Simulation summary

Formula	Symmetry	System	experimental value	Theory	Workfunction [eV]
ScSn2(22-43) surface	P6222	-	-	r²SCAN	3.8
Hf2ZrAlN(0 1 0) surface	Cmcm	-	-	r²SCAN	4.7
Tc3CO(0001) surface	P-3m1	-	-	r²SCAN	7.0
ordered HfTa0.5Nb0.5C2(1 0 0) surface	I-4m2	-	-	r²SCAN	3.3
orthorhombic perovskite NdCuO3(1 2 1) surface	-	-	-	r²SCAN	5.9
MnP-type platinum monosilicide(1 1 1) surface	-	-	PtSi (Pnma): work function = 5.4 eV (300 K)	r²SCAN	5.1
Zr5Pt2In4(1 0 0) surface	Pnnm	-	-	r²SCAN	3.8
LuNi	Cmcm	(150) surface, no spin	-	r²SCAN	3.2
hexagonal rhodium monoboride(10-12) surface	-	-	-	r²SCAN	5.0
BaAu(0 1 0) surface	Cmcm	-	-	r²SCAN	2.1
RbPtGa6(0 0 1) surface	P4/mmm	-	-	r²SCAN	2.1
CrB-type ZrCu(1 1 1) surface	-	-	-	r²SCAN	4.1
ThHf2N2(01-15) surface	R-3m	-	-	r²SCAN	3.0
alpha-quicksilver(01-15) surface	-	-	Hg (solid, R-3m): work function = 4.49 eV (83 to 234 K, photoelectric threshold)	r²SCAN+rVV10	4.3
Zr3Nb2Ga3B(10-10) surface	P63/mcm	-	-	r²SCAN	5.0
Hf8CN4(01-15) surface	R-3m	-	-	r²SCAN	3.4
PaCuSi(10-13) surface	P63/mmc	-	-	r²SCAN	3.7
LiSiB6(0 1 0) surface	Imma	-	-	r²SCAN	3.8
Co3Ni2BeGe3(10-10) surface	P63/mmc	-	-	r²SCAN	4.6
Pt6CuTe	Fm-3m	(100) surface	-	r²SCAN+rVV10	5.1
copper vanadium telluride(0 0 1) surface	P-42m	-	-	r²SCAN+rVV10	4.5
Ta17C9N10(8 0 -1) surface	C2/m	-	-	r²SCAN	3.4
Rh2Pd2ZnIn3(2 1 1) surface	Pn-3m	-	-	r²SCAN+rVV10	4.6
fluorite-type AuIn2(1 0 0) surface	-	-	-	r²SCAN	4.3